Calculated properties

Calculations on AlCdY3S7 in P63, #173 (biaxially strained by -0.75% in the (0001) plane) with PBEsol (remark: doubtful) yield a hole mass (harmonic mean over directions) of 0.833 m_e.
With CHGNet 0.3.0 (machine-learned potential), we obtain for TeMoO6 in P4/mmm, #123 a bulk modulus of 169 GPa.